{"compound": "elementary step RuCl2(CO)3* → RuCl2(CO)2* + CO* over the Al termination of RuAl(100) in the presence of preadsorbed hydrogen (13.0 atoms/nm²)", "system": "surface cell area 1.07 nm²", "method": "rev-vdW-DF2", "remark": "the barrier may be too high, as the path starts above the reactants' lowest state; the layer rearranges into a higher form than its reference, and a lower one may exist", "dTS(Ru-C), breaking bond [angstrom]": 3.06, "magnitude of the TS imaginary frequency with the slab atoms held fixed [cm^-1]": 99, "Bader charge on the adsorbate in the transition state (net) [e]": -2.44, "change in forward activation energy on including zero-point energy [eV]": -0.05}